Calculations on an O atom (bonded to 2 Ga and 1 Zn; 2.90 Å from the defect) at interstitial H (charge -1; as H on metal; nearest metals Zn at 1.6 Å, In at 2.0 Å, Ga at 2.9 Å, Ga at 3.1 Å and In at 3.3 Å) in low-density a-InGaZnO4 (ρ = 5.24 g/cm³) with HSE06 on r2SCAN geometries (remark: such values missed their lab check; a learned potential made the glass; usually not the lowest form at this charge) yield a ¹⁷O C_Q of 6.18 MHz.